## monoclinic SnSi$_{2}$GeO$_{8}$ (space group C2, no. 5)
HSE06@PBE results
theoretical energy gap: 5.30 eV

## hexagonal HfCoGa (space group P-62m, no. 189)
PET-OMat-S (machine-learned potential) results
formation energy from the elements: -0.55 eV/atom

## La8O4Se3S5 (space group P1)
MACE-MPA-0 (machine-learned potential) results
mean atomic volume: 23.5 Å³ per atom

## cubic Pb$_{2}$ZrTiO$_{6}$ (space group Fm-3m, no. 225)
DFT-PBEsol results
volumetric mass density: 8.251 g/cc
nearest-neighbor distance averaged over all atoms: 2.144 Å
lattice parameter a: 8.056 Å
average distance from Pb to its 12 nearest neighbors: 2.849 Å

## TiCoSi4 (space group Amm2), (010) surface, 6.9 Å film
r2SCAN+rVV10 results
remark: doubtful: it includes the strain energy of another functional's geometry
surface energy: 1.53 J/m²

## ScInAlN3 (space group P3m1)
PET-OMAD-S (machine-learned potential) results
remark: without LO-TO splitting
ω$_{max}$(Γ): 664 cm⁻¹

## rhombohedral LaYAl$_{2}$O$_{6}$ (space group R32, no. 155), $\mathrm{Ti_{Y}}$ defect, site fraction 1/4
DFT-PBE results
theoretical largest energy gap near the Fermi level: 2.426 eV
theoretical highest occupied to lowest unoccupied eigenvalue gap: 0.000 eV

## skutterudite CoSb$_{3}$, $\mathrm{Co_{Sb}}^{0}$ defect, 32-atom cell, Co-rich growth conditions
DFT-r2SCAN results
defect formation energy: 2.73 eV

## HfZr3NbC3N2 (space group Imm2)
DFT-r2SCAN results
average distance from Zr to its 6 nearest neighbors: 2.315 Å

## HfZr2N3 (space group P-3m1), (10-10) surface, 5.5 Å film
DFT-PBEsol results
mean density of states in a window of roughly ±0.2 eV centred on E$_{F}$: 0.496 states/eV per atom

## tetragonal LaMg$_{4}$Si$_{3}$ (space group P4/mmm, no. 123), $\mathrm{Vac_{Si}}^{0}$ defect (8-fold site), 32-atom supercell, referenced to the pure elements
MACE-MPA-0 (machine-learned potential) results
defect formation energy: 1.06 eV

## rhombohedral HfSiC$_{2}$ (11-20) surface (space group R3m, no. 160), 8.2 Å slab
DFT-r2SCAN results
EA: 2.89 eV